| formula | symmetry | system | expt. | theory | result |
|---|---|---|---|---|---|
| NbW3S8 | P-6m2 | -3% biaxial strain in the (0001) plane | - | rSCAN | DOS near E<sub>F</sub> (about ±0.4 eV) 0.186 states/eV per atom |
| Cd2O6SSe | Pm, #6 | on the lattice of Pb2SeSO6 | - | HSE06@PBE | calculated band gap 3.19 eV |
| Sc<sub>2</sub>InGaO<sub>6</sub> | R3 | - | - | r2SCAN | cell parameter a 5.287 Å; unit cell dimension c 14.17 Å; mass density 5.380 g cm⁻³; average nearest-neighbor distance 2.021 Å; minimum first-shell distance around Ga 1.960 Å; first-shell Ga bond distance (max.) 2.088 Å |
| molybdenum monoboride (MoB) | I4<sub>1</sub>/amd | +2% axial strain in the [110] direction | - | rev-vdW-DF2 | DOS near E<sub>F</sub> (about ±0.2 eV) 0.337 states/eV per atom |
| ordered Mg<sub>0.5</sub>Zn<sub>0.5</sub>O | P3m1 | (11-20) plane strained biaxially by +0.75% | - | PBEsol+D3 | volume per atom 11.8 Å³/atom |
| zinc-blende gallium(III) antimonide | F-43m | - | C11 = 88.4 GPa (cubic, single crystal), C12 = 40.4 GPa (cubic, 298 K), C44 = 43.16 GPa (single crystal, 298 K) | CHGNet 0.3.0+D3(BJ) (machine-learned potential) | elastic tensor component C<sub>11</sub> 43.92 GPa; elastic tensor component C<sub>12</sub> 45.08 GPa; elastic tensor component C<sub>44</sub> -8.22 GPa |
| ordered Mg<sub>0.5</sub>Zn<sub>0.5</sub>Se | P3m1 | - | - | vdW-DF-cx | volume per atom 25.2 Å³/atom |
| LuSbO<sub>3</sub> | R-3 | - | - | HSE06@PBE | calculated band gap 4.32 eV |